Simulation summary

Within r²SCAN, V_O near the Al₂O₃/InAs(001) interface (In-terminated InAs) (0.4 Å into the amorphous Al2O3 from interface 1, the upper cation-terminated (001) face of InAs against Al2O3) (remark: one site in one model; one charge is only metastable; includes a wider rearrangement of the stack; a lower structure may be missing; the same calculation in HSE06 missed its lab check) is found to have an E(+2/+1) − EV, with EV of InAs of 0.46 eV and an E(+2/0) − EV, with EV of InAs of 0.42 eV.
Within HSE06, interstitial H near the interface of HfO2 on In-terminated InAs(001) (4.7 Å into the amorphous HfO2 from interface 2, the lower cation-terminated (001) face of InAs against HfO2, bonded to 1 O at charge +1, bonded to 2 Hf at charge -1) (remark: one site in one model; one charge is only metastable; this method missed its lab check) is found to have an E(+1/0) − EV, with EV of InAs of 2.87 eV, a (+1/0) charge transition level below the CBM of InAs of -2.62 eV, a (+1/0) charge transition level above the VBM of amorphous HfO₂ of 5.22 eV, an E_CBM(a-HfO₂) − ε(+1/0) of 0.33 eV, an E(+1/-1) − EV, with EV of InAs of 1.20 eV and a (+1/-1) charge transition level below the CBM of InAs of -0.95 eV.